Calculated properties

compound & case & theory & remark & result \\
\hline
substitutional fluorine impurity (F_O) in an amorphous oxide of In and Zn in the atomic ratio 5:1 & mean value over the sites & r2SCAN + transition-state theory & a learned potential made the glass; not checked against measurements; a lower hop is often missed; one hop doesn't show how mobile it is & log10 of the lowest-barrier hop rate per second, charge +1, F moving to another site, at 100 °C -8.3; log10 of the lowest-barrier hop rate per second, charge +1, F moving to another site, at 250 °C -2.3; log10 of the lowest-barrier hop rate per second, charge +1, F moving to another site, at 400 °C 1.0 \\
an O vacancy holding one H in amorphous In2O3 (in cells of 150 atoms) & mean over sites & HISS + transition-state theory with r2SCAN prefactors & a learned potential made the glass; not checked against measurements; in r2SCAN it would probably ionise first at most sites & lg(k/s⁻¹) for the lowest-barrier H jump from metal to metal at 100 °C in charge state +1 -4.7; lg(k/s⁻¹) for the lowest-barrier H jump from metal to metal at 250 °C in charge state +1 0.4; lg(k/s⁻¹) for the lowest-barrier H jump from metal to metal at 400 °C in charge state +1 3.2 \\
N$_{2}$_i molecule in a-In-Ga-Zn-O at an In:Ga:Zn atomic ratio of 4:2:3 & sites beside voids, averaged & DD-PBE0 + transition-state theory with r2SCAN prefactors & a learned potential made the glass; not checked against measurements; a lower hop is often missed; one hop doesn't show how mobile it is & log10 k for the minimum-barrier hop of N$_{2}$ to a new site (k in s⁻¹), q = 0, at 100 °C -13.5; log10 k for the minimum-barrier hop of N$_{2}$ to a new site (k in s⁻¹), q = 0, at 250 °C -6.0; log10 k for the minimum-barrier hop of N$_{2}$ to a new site (k in s⁻¹), q = 0, at 400 °C -1.9 \\
an O vacancy holding two H in amorphous In-Ga-Zn oxide (In:Ga:Zn = 3:1:2) & mean over sites & r2SCAN + transition-state theory & a learned potential made the glass; not checked against measurements & lg(k/s⁻¹) for the lowest-barrier H jump from metal to metal at 100 °C in charge state 0 2.7; lg(k/s⁻¹) for the lowest-barrier H jump from metal to metal at 250 °C in charge state 0 5.4 \\
F on O's site in amorphous In-Zn oxide (In:Zn = 1:1) & mean over sites & DD-PBE0 + transition-state theory with r2SCAN prefactors & a learned potential made the glass; not checked against measurements; a lower hop is often missed; one hop doesn't show how mobile it is & log10 of the lowest-barrier hop rate per second, charge +1, F moving to another site, at 100 °C -10.8; log10 of the lowest-barrier hop rate per second, charge +1, F moving to another site, at 250 °C -3.9; log10 of the lowest-barrier hop rate per second, charge +1, F moving to another site, at 400 °C -0.1 \\
oxygen interstitial in low-density a-InGaZnO$_{4}$ with a density of 5.53 g cm⁻³ & mean value over the sites & DD-PBE0 + transition-state theory with r2SCAN prefactors & a learned potential made the glass; not checked against measurements; it may sooner change its charge at some sites; a lower hop is often missed & lg of the lowest-barrier migration-hop rate of the surplus oxide ion in s⁻¹, charge -2, at 100 °C -1.0; lg of the lowest-barrier migration-hop rate of the surplus oxide ion in s⁻¹, charge -2, at 250 °C 3.0; lg of the lowest-barrier migration-hop rate of the surplus oxide ion in s⁻¹, charge -2, at 400 °C 5.2 \\
H interstitial in amorphous In-Ge-O (In:Ge = 5:1) & mean value over the sites & DD-PBE0 + transition-state theory with r2SCAN prefactors & a learned potential made the glass; not checked against measurements; leaves out hops that are too fast for the theory, which lowers the mean & log10 of the proton hop rate (s⁻¹) to another O, lowest-barrier hop, charge state +1, 400 °C 8.6 \\
H interstitial in amorphous In-Y-O (In:Y = 5:1) & mean value over the sites & r2SCAN + transition-state theory & a learned potential made the glass; not checked against measurements & log10 of the proton hop rate (s⁻¹) to another O, lowest-barrier hop, charge state +1, 100 °C 4.9; log10 of the proton hop rate (s⁻¹) to another O, lowest-barrier hop, charge state +1, 250 °C 7.2 \\
F on O's site in amorphous In-Zn oxide (In:Zn = 1:3) & mean over sites & r2SCAN + transition-state theory & a learned potential made the glass; not checked against measurements; a lower hop is often missed; one hop doesn't show how mobile it is & log10 of the lowest-barrier hop rate per second, charge +1, F moving to another site, at 100 °C -8.2; log10 of the lowest-barrier hop rate per second, charge +1, F moving to another site, at 250 °C -2.1; log10 of the lowest-barrier hop rate per second, charge +1, F moving to another site, at 400 °C 1.2 \\
fluorine-on-oxygen substitutional defect in amorphous indium-gallium-zinc oxide (In:Ga:Zn molar ratio of 2:1:1) & mean value over the sites & DD-PBE0 + transition-state theory with r2SCAN prefactors & a learned potential made the glass; not checked against measurements; a lower hop is often missed; one hop doesn't show how mobile it is & log10 of the lowest-barrier hop rate per second, charge +1, F moving to another site, at 100 °C -11.9; log10 of the lowest-barrier hop rate per second, charge +1, F moving to another site, at 250 °C -4.6; log10 of the lowest-barrier hop rate per second, charge +1, F moving to another site, at 400 °C -0.6 \\
substitutional fluorine impurity (F_O) in an amorphous oxide of Ga and Zn in the atomic ratio 1:2 & mean value over the sites & HISS + transition-state theory with r2SCAN prefactors & a learned potential made the glass; not checked against measurements; a lower hop is often missed; one hop doesn't show how mobile it is & log10 of the lowest-barrier hop rate per second, charge +1, F moving to another site, at 100 °C -11.6; log10 of the lowest-barrier hop rate per second, charge +1, F moving to another site, at 250 °C -4.5; log10 of the lowest-barrier hop rate per second, charge +1, F moving to another site, at 400 °C -0.5 \\
interstitial hydrogen in amorphous indium aluminum zinc oxide (In:Al:Zn = 3:1:2) & mean value over the sites & HSE06 (relaxed in HSE06) + transition-state theory with r2SCAN prefactors & a learned potential made the glass; not checked against measurements; leaves out hops that are too fast for the theory, which lowers the mean & log10 of the proton hop rate (s⁻¹) to another O, lowest-barrier hop, charge state +1, 100 °C 4.4; log10 of the proton hop rate (s⁻¹) to another O, lowest-barrier hop, charge state +1, 250 °C 6.9; log10 of the proton hop rate (s⁻¹) to another O, lowest-barrier hop, charge state +1, 400 °C 8.3 \\